First-principles data

According to GGA-PBEsol, Mn2InP2 in Cmmm (remark: not the ground state) has a density of states within about 0.2 eV of the Fermi level of 0.731 states/eV per atom, a spin polarisation near the Fermi level of -16.94 % and a largest spin moment on one atom of 1.367 μB.
According to TASK, rubidium lead iodide (RbPbI3) in I4/mcm (constrained to the CsPbI3 lattice) has a calculated smallest direct gap of 2.679 eV.
At the GGA-PBEsol level, In6ZrLi in P4/mmm shows a calculated band gap of 0.00 eV.
At the r²SCAN level, xenotime-type lutetium phosphate (at a pressure of 6 GPa) shows a lowest optical phonon at the zone centre (negative if imaginary) of 93.05 cm⁻¹, a mean electronic relative permittivity of 3.202, a long-wavelength refractive index (mean over directions) of 1.789 and a birefringence (extraordinary less ordinary index) of 0.086. Experimentally, LuPO4 (I41/amd) at ambient pressure has a refractive index of 1.855 (at 589 nm, along c).
At the HSE06 level, MoNbN in P4/nmm (biaxial ε∥ = -2%, (001) plane) shows a volume of 11.9 Å³/atom.
According to GGA-PBEsol, rhombohedral potassium niobate in R3m has a lowest optical phonon at the zone centre (negative if imaginary) of 176.7 cm⁻¹.
According to SOGGA, Hg3SeTe2 in P63mc has a volume of 32.3 Å³/atom.
According to r²SCAN, Ni2Mo3 in C2/m (remark: without LO-TO splitting) has a highest zone-center phonon frequency of 274 cm-1.
According to WC, CdLiCsSe2 in I-4m2 has a volume of 27.7 Å³/atom.
According to PET-OMat-S (machine-learned potential), Cu3Ta in P4/mmm (remark: doubtful) has a volume of 13.9 Å³/atom.
At the HSE06 level, AgZnAlTe3 in P1 shows a highest zone-centre vibration of the computed cell of 333.4 cm⁻¹.
According to GGA-PBEsol, SrNiCuGa in R3m has a phonon-limited resistivity at 300 K of 11.7 μΩ cm.